Crystal, Space group, Case, Method, Volume [Å³ per atom]
trigonal GaPbGeH, No. 156, -, DFT-PBE, 20
SnSiO4, Cc, -1% uniaxial strain along [100], DFT-PBE, 21
Nb3FeAl2C, Fd-3m, -, DFT-PBE, 14
monoclinic InSc2Y3N6, No. 8, -, DFT-PBEsol, 13
rhombohedral Ga5PAs4, No. 160, -1% biaxial strain in the (0001) plane, SevenNet-l3i5 (machine-learned potential), 23
orthorhombic MoTaTi2Si4, No. 25, -, PET-OMAD-S (machine-learned potential), 15
V2Co3Cu3, C2/m, -1.5% uniaxial strain along [001], DFT-PBEsol, 11
orthorhombic ZnMg5O6, No. 65, at 7.5 GPa, PET-OMat-S (machine-learned potential), 9
rhombohedral AlGa3In3Sb7, No. 160, -, CHGNet 0.3.0 (machine-learned potential), 33
tetragonal In4BaGe3, No. 123, -, DFT-PBE, 28
hexagonal NbP, No. 187, -, SCAN, 16
rhombohedral Tl4C3, No. 166, -, PET-OMat-S (machine-learned potential), 20